Simulation summary

Sr6YGa(BO3)6 [#148] (at 300 K) was studied in r2SCAN, where its lattice thermal conductivity κL of an individual 100 nm crystallite along the a axis equals 1.7 W/m·K, its κL along b in a single 100 nm grain equals 1.7 W/m·K and its grain-interior phonon thermal conductivity parallel to c at 100 nm grain size equals 1.9 W/m·K. Within r2SCAN, ZnBeS2 [#8] (at 600 K) is found to have a lattice thermal conductivity κL of an individual 100 nm crystallite along the a axis of 3.5 W/m·K, a κL along b in a single 100 nm grain of 6.4 W/m·K and a grain-interior phonon thermal conductivity parallel to c at 100 nm grain size of 3.8 W/m·K. Na2Cu2TeO6 [C2/m] (at 300 K) was studied in r2SCAN, where its lattice thermal conductivity κL of an individual 100 nm crystallite along the a axis equals 4.4 W/m·K, its κL along b in a single 100 nm grain equals 7.5 W/m·K and its grain-interior phonon thermal conductivity parallel to c at 100 nm grain size equals 2.8 W/m·K. Within r2SCAN, SrCa5O6 [#12] (at 300 K) is found to have a lattice thermal conductivity κL of an individual 100 nm crystallite along the a axis of 5.6 W/m·K, a κL along b in a single 100 nm grain of 5.0 W/m·K and a grain-interior phonon thermal conductivity parallel to c at 100 nm grain size of 5.7 W/m·K. Cd2Sn2SbP3 [#5] (at 300 K) was studied in r2SCAN+rVV10, where its lattice thermal conductivity κL of an individual 100 nm crystallite along the a axis equals 3.2 W/m·K, its κL along b in a single 100 nm grain equals 3.2 W/m·K and its grain-interior phonon thermal conductivity parallel to c at 100 nm grain size equals 3.5 W/m·K. Within r2SCAN, LaCr4Se8 [#166] (at 300 K) (remark: metallic, and in good metals electrons carry most of the heat; the lattice part leaves out scattering by electrons, so may be too high) is found to have a lattice thermal conductivity κL of an individual 100 nm crystallite along the a axis of 2.3 W/m·K, a κL along b in a single 100 nm grain of 2.3 W/m·K and a grain-interior phonon thermal conductivity parallel to c at 100 nm grain size of 0.91 W/m·K. CaZnGe2N4 [#82] (at 300 K) was studied in r2SCAN, where its lattice thermal conductivity κL of an individual 100 nm crystallite along the a axis equals 7.2 W/m·K, its κL along b in a single 100 nm grain equals 7.2 W/m·K and its grain-interior phonon thermal conductivity parallel to c at 100 nm grain size equals 6.2 W/m·K. Ca3GeO [#62] (at 600 K) was studied in r2SCAN, where its lattice thermal conductivity κL of an individual 100 nm crystallite along the a axis equals 1.5 W/m·K, its κL along b in a single 100 nm grain equals 1.4 W/m·K and its grain-interior phonon thermal conductivity parallel to c at 100 nm grain size equals 1.5 W/m·K. Within r2SCAN, LBO (LiB3O5) [Pna21] (at 300 K) is found to have a lattice thermal conductivity κL of an individual 100 nm crystallite along the a axis of 3.5 W/m·K, a κL along b in a single 100 nm grain of 3.5 W/m·K and a grain-interior phonon thermal conductivity parallel to c at 100 nm grain size of 5.1 W/m·K. Within r2SCAN+rVV10, Na3Y2ScSe6 [#12] (at 600 K) is found to have a lattice thermal conductivity κL of an individual 100 nm crystallite along the a axis of 1.9 W/m·K, a κL along b in a single 100 nm grain of 1.8 W/m·K and a grain-interior phonon thermal conductivity parallel to c at 100 nm grain size of 0.92 W/m·K. Ga4Al2O9 [#165] (at 600 K) was studied in r2SCAN, where its lattice thermal conductivity κL of an individual 100 nm crystallite along the a axis equals 4.3 W/m·K, its κL along b in a single 100 nm grain equals 4.3 W/m·K and its grain-interior phonon thermal conductivity parallel to c at 100 nm grain size equals 4.7 W/m·K. Within r2SCAN, alpha-NdB3O6 (at 300 K) is found to have a lattice thermal conductivity κL of an individual 100 nm crystallite along the a axis of 5.8 W/m·K, a κL along b in a single 100 nm grain of 2.7 W/m·K and a grain-interior phonon thermal conductivity parallel to c at 100 nm grain size of 3.1 W/m·K. TlPrMo2O8 [P4/nnc] (at 300 K) was studied in r2SCAN, where its lattice thermal conductivity κL of an individual 100 nm crystallite along the a axis equals 1.0 W/m·K, its κL along b in a single 100 nm grain equals 1.0 W/m·K and its grain-interior phonon thermal conductivity parallel to c at 100 nm grain size equals 1.2 W/m·K. Within r2SCAN, Ta2Ni3S8 [#55] (at 300 K) is found to have a lattice thermal conductivity κL of an individual 100 nm crystallite along the a axis of 2.5 W/m·K, a κL along b in a single 100 nm grain of 1.8 W/m·K and a grain-interior phonon thermal conductivity parallel to c at 100 nm grain size of 21 W/m·K. Hf3Pd4Bi2Sb2 [#121] (at 600 K) was studied in r2SCAN, where its lattice thermal conductivity κL of an individual 100 nm crystallite along the a axis equals 1.9 W/m·K, its κL along b in a single 100 nm grain equals 1.9 W/m·K and its grain-interior phonon thermal conductivity parallel to c at 100 nm grain size equals 1.7 W/m·K. Within r2SCAN+rVV10, LiBaBi [P63/mmc] (at 600 K) is found to have a lattice thermal conductivity κL of an individual 100 nm crystallite along the a axis of 1.1 W/m·K, a κL along b in a single 100 nm grain of 1.1 W/m·K and a grain-interior phonon thermal conductivity parallel to c at 100 nm grain size of 0.94 W/m·K.